We ran r²SCAN+U on Rb2NaU2O7 (Cmcm) and found that its electron density of states mass is 27 m_e, its effective density of conduction states at 300 K is 3.4e+21 per cm³, its distance to the next conduction band of its spin is 0.00 eV, its distance to the conduction bottom of the other spin is 0.04 eV, its hole density of states mass is 29 m_e and its effective density of valence states at 300 K is 4e+21 per cm³.

When RaV2(P2O7)2 (#2) is calculated with r²SCAN+U, the electron density of states mass is 12 m_e, the effective density of conduction states at 300 K is 1.1e+21 per cm³, the distance to the next conduction band of its spin is 0.00 eV, the distance to the conduction bottom of the other spin is 1.27 eV, the hole mass is 4.8 m_e and the hole density of states mass is 4.6 m_e.

When Ca2NpO4 (#55) is calculated with r2SCAN meta-GGA, the electron density of states mass is 8.9 m_e, the effective density of conduction states at 300 K is 6.7e+20 per cm³, the distance to the next conduction band of its spin is 0.00 eV, the hole mass is 21 m_e, the hole density of states mass is 18 m_e and the effective density of valence states at 300 K is 2e+21 per cm³.

When C9H10ClFO2S (#2) is calculated with r²SCAN+rVV10, the electron density of states mass is 6.3 m_e, the effective density of conduction states at 300 K is 4e+20 per cm³, the distance to the next conduction band is 0.00 eV, the hole mass is 12 m_e, the hole density of states mass is 8.6 m_e and the effective density of valence states at 300 K is 6.4e+20 per cm³.

When Sr3AlAs3 (#62) is calculated with r²SCAN+rVV10, the electron density of states mass is 0.57 m_e, the effective density of conduction states at 300 K is 1.1e+19 per cm³, the distance to the next conduction band is 0.07 eV, the hole mass is 0.62 m_e, the hole density of states mass is 0.88 m_e and the effective density of valence states at 300 K is 2.1e+19 per cm³.

We ran r²SCAN+U on KCrP2O7 (P21/c) and found that its electron density of states mass is 26 m_e, its effective density of conduction states at 300 K is 3.2e+21 per cm³, its distance to the next conduction band of its spin is 0.00 eV, its hole density of states mass is 17 m_e, its effective density of valence states at 300 K is 1.8e+21 per cm³ and its distance to the next valence band of its spin is 0.00 eV.

When BaSbSe2F (#129) is calculated with r²SCAN+rVV10, the electron density of states mass is 0.78 m_e, the effective density of conduction states at 300 K is 1.7e+19 per cm³, the distance to the next conduction band is 0.00 eV, the hole mass is 0.078 m_e, the hole density of states mass is 0.59 m_e and the effective density of valence states at 300 K is 1.1e+19 per cm³.

When RbBa4P3O (#140) is calculated with r²SCAN+rVV10, the electron density of states mass is 4.7 m_e, the effective density of conduction states at 300 K is 2.6e+20 per cm³, the distance to the next conduction band is 0.00 eV, the hole mass is 0.78 m_e, the hole density of states mass is 1.3 m_e and the effective density of valence states at 300 K is 3.6e+19 per cm³.

When LaSb3S6 (#11) is calculated with r²SCAN+rVV10, the electron density of states mass is 0.83 m_e, the effective density of conduction states at 300 K is 1.9e+19 per cm³, the distance to the next conduction band is 0.38 eV, the hole mass is 1.4 m_e, the hole density of states mass is 1.9 m_e and the effective density of valence states at 300 K is 6.7e+19 per cm³.

We ran r²SCAN+rVV10 on C16H13NO3 (#2) and found that its electron density of states mass is 6.0 m_e, its effective density of conduction states at 300 K is 3.7e+20 per cm³, its distance to the next conduction band is 0.23 eV, its hole mass is 4.8 m_e, its hole density of states mass is 4.0 m_e and its effective density of valence states at 300 K is 2e+20 per cm³.

When FeHfTaO6 (P42nm) is calculated with r²SCAN+U, the electron density of states mass is 10 m_e, the effective density of conduction states at 300 K is 8e+20 per cm³, the distance to the next conduction band of its spin is 0.00 eV, the hole mass is 2.1 m_e, the hole density of states mass is 2.1 m_e and the effective density of valence states at 300 K is 7.5e+19 per cm³.

When RbPbMn2Cl8 (#147) is calculated with r²SCAN+U+rVV10, the electron density of states mass is 0.53 m_e, the effective density of conduction states at 300 K is 9.6e+18 per cm³, the distance to the next conduction band of its spin is 4.74 eV, the distance to the conduction bottom of the other spin is 4.02 eV, the hole mass is 5.2 m_e and the hole density of states mass is 6.5 m_e.

We ran r2SCAN meta-GGA on RhPSe (#61) and found that its electron density of states mass is 0.98 m_e, its effective density of conduction states at 300 K is 2.4e+19 per cm³, its distance to the next conduction band is 0.00 eV, its hole mass is 0.52 m_e, its hole density of states mass is 1.3 m_e and its effective density of valence states at 300 K is 3.6e+19 per cm³.

When TlCmS2 (#166) is calculated with r²SCAN+rVV10, the electron density of states mass is 1.9 m_e, the effective density of conduction states at 300 K is 6.7e+19 per cm³, the distance to the next conduction band of its spin is 0.16 eV, the hole mass is 0.46 m_e, the hole density of states mass is 0.49 m_e and the effective density of valence states at 300 K is 8.7e+18 per cm³.

We ran r2SCAN meta-GGA on LaHPo (P-6m2) and found that its electron density of states mass is 0.35 m_e, its effective density of conduction states at 300 K is 5.1e+18 per cm³, its distance to the next conduction band is 1.08 eV, its hole mass is 1.0 m_e, its hole density of states mass is 2.1 m_e and its effective density of valence states at 300 K is 7.5e+19 per cm³.

We ran r2SCAN meta-GGA on LiCa2CuH6 (#225) and found that its electron density of states mass is 1.3 m_e, its effective density of conduction states at 300 K is 3.8e+19 per cm³, its distance to the next conduction band is 0.62 eV, its hole mass is 0.20 m_e, its hole density of states mass is 0.43 m_e and its effective density of valence states at 300 K is 7e+18 per cm³.